DFT results

| Compound | Functional | Result |
|---|---|---|
| complex of NV⁻ and a side-position Si impurity in diamond at an applied strain of (−1.4, +0.4, +1)% | PBE spin-spin tensor | zero-field splitting D 3181 MHz; rhombic zero-field splitting parameter E 363 MHz |
| NV⁻ center in 3C-SiC with one side and one back Sn atom under (+2, +2, −1)% strain | VASP (PBE) | zero-field splitting D 1559 MHz; Fermi contact hyperfine coupling a of ¹³C at C1 93.7 MHz; ¹³C hyperfine dipole–dipole term b at the C1 position 17.6 MHz |